Simulation summary

We ran r2SCAN+rVV10 on BiSiI (space group P3m1) and found that its volumetric mass density is 5.76 g/cm3, its energy relative to the most stable decomposition products is 257 meV atom⁻¹ and its crystal binding energy relative to isolated atoms is 2.91 eV per atom.
When AuCu3-type LuGa3 is calculated with DFT-PBE, the volumetric mass density is 8.52 g/cm3, the energy relative to the most stable decomposition products is -50 meV atom⁻¹, the crystal binding energy relative to isolated atoms is 3.48 eV per atom and the density of states at the Fermi level is 0.43 per eV per atom.